Computed values

Y2MoO3(SeO3)3 (space group No. 2), Y-on-Mo antisite
functional: r2SCAN with HSE06 band edges
remark: further charges may be stable
unpaired-electron count n_unp at a net charge of +2: 1
unpaired-electron count n_unp at a net charge of -1: 0.00
unpaired-electron count n_unp at a net charge of -3: 0.00